Simulation summary

With vdW-DF-cx, we obtain for a (110)-oriented Ba2PN3 surface (Cmcm) (5.5 Å film) (remark: doubtful: it includes the strain energy of another functional's geometry) a surface energy of 0.97 J/m².
With vdW-DF-C09, we obtain for the (10-10) surface of ScIrGa (P-62m) (6.1 Å film) a work function of 3.32 eV.
With DFT-PBEsol, we obtain for Sr3Mg4Au4 (Immm) a density of states within about 0.4 eV of the Fermi level of 0.484 states/eV per atom.
Calculations on a neutral Ga-on-P antisite (site 3 of 4) in InGa3P2As2 (R3m) (48-atom cell) with BLYP (remark: doubtful) yield a net spin moment of the cell of 0.296 μB and a largest spin moment on one atom of 0.066 μB.
With DFT-r2SCAN, we obtain for a (10-10)-oriented In3NiRh2Mg3 surface (P-62m) (6.5 Å film) a surface energy of 1.33 J/m².
With HSE06+D3(BJ), we obtain for a neutral Sn vacancy (site 2 of 2) in HfZrSn2S8 (P2/m) (24-atom cell, from the pure elements) (remark: doubtful: it includes the strain energy of another functional's geometry) a formation energy of 4.98 eV.
Calculations on a substitutional Zr impurity at the Mo site (Zr_Mo) in Al5Mo (R-3c) (1 in 8) with DFT-r2SCAN yield a substitution energy of 0.14 eV.
Calculations on a (11-20)-oriented TlPbCsBr6 surface (P312) (7.5 Å film) with PBEsol+D3(BJ) yield an electron affinity of 4.73 eV.
With r2SCAN+D3(BJ), we obtain for a neutral native Pt interstitial (Pt_i) in Pt2Ta2HfS10 (P-1) (30-atom cell, from the pure elements) a formation energy of 0.89 eV.
With TASK, we obtain for Mg3Zn3S4Se2 (Cm) a computed widest gap near the Fermi level of 3.960 eV and a computed gap between filled and empty levels of 3.960 eV.
Calculations on a substitutional Zn impurity at the W site (Zn_W) in WP2 (Cmc2_1) (1 in 12) with DFT-PBEsol yield a substitution energy of 2.96 eV.
With DFT-r2SCAN, we obtain for the (11-20) surface of SrLaZn2Si2 (P-3m1) (10.5 Å film) a surface energy of 1.24 J/m².
Calculations on a substitutional Al impurity at the Cu site (Al_Cu) in delafossite CuScO2 (R-3m) (1 in 7) with TM (remark: doubtful: it includes the strain energy of another functional's geometry) yield a substitution energy of -0.96 eV.
With DFT-HSE06, we obtain for the (110) surface of KTlSe3 (Cmc21) (12.0 Å film) an ionization energy of 5.09 eV.
With BEEF-vdW, we obtain for a neutral Pt monovacancy (V_Pt) (site 2 of 3) in CuPt4Ca2Ge3 (P-4m2) (30-atom cell) a density of states within about 0.4 eV of the Fermi level of 0.449 states/eV per atom.
With SevenNet-0 (machine-learned potential), we obtain for a substitutional S impurity at the O site (S_O) (site 1 of 2) in PuNa5O6 (C2/m) (1 in 18) a substitution energy of 3.06 eV.